DFT results

formula  space group  case  functional  remark  result
MoVSi  P4/nmm  -  MACE-MPA-0 (machine-learned potential)  without LO-TO splitting  maximum zone-center phonon frequency (no LO-TO splitting) 334 cm⁻¹
tetragonal NbRh₃In₂  P4/mmm, no. 123  -  hybrid DFT (HSE06)  -  average volume per atom 16.1 Å³ per atom
Ti3Sn  Pm-3m  -  vdW-DF-cx  without LO-TO splitting  maximum zone-center phonon frequency (no LO-TO splitting) 246 cm⁻¹
monoclinic SnGe  C2/m, no. 12  under 2 GPa  DFT (PBEsol)  -  minimum optical phonon frequency ω_min at the Γ point (imaginary modes negative) 36.92 cm⁻¹
tetragonal Cs₂KMoBrF₅  I4mm, no. 107  -  DFT (LDA)  -  maximum spin magnetic moment on a single atom 2.514 μ_B
tetragonal BaCa₃Zn₂  P4mm, no. 99  -  DFT (PBEsol)  -  stiffness matrix element C33 35.88 GPa; stiffness matrix element C44 14.92 GPa; polycrystalline Poisson's ratio ν (Hill average) 0.231; longitudinal wave velocity of the polycrystalline aggregate 3.575 km s⁻¹; transverse wave speed cT in a polycrystalline solid 2.116 km s⁻¹; Debye characteristic temperature from elastic data 221.1 K
monoclinic RuGe₂  C2/m, no. 12  uniaxial [100] strain of -1%  DFT (LDA)  -  electronic DOS in a window of about ±0.2 eV centered on the Fermi energy 0.266 states/eV per atom; elastic strain energy 1.722 meV per atom; uniaxial stress σ (positive in tension) -3.125 GPa
tetragonal Rb₂SrMgSb₂  P-4m2, no. 115  -  optB88-vdW  -  average electron effective mass 0.14 m_e